First-principles data

Compound, Space group, System, Method, Volume per atom [Å^3/atom]
SnWO5, Pmn21, -, SevenNet-l3i5 (machine-learned potential), 14.6
CrFeAl2Ge2, P-4m2, +2% biaxial strain in the (100) plane, PBEsol, 14.9
GeSb2Se4, I-4m2, at 2 GPa, PBE, 25.8
Ga2AlP2Sb, P3m1, -, MACE-MPA-0 (machine-learned potential), 23.7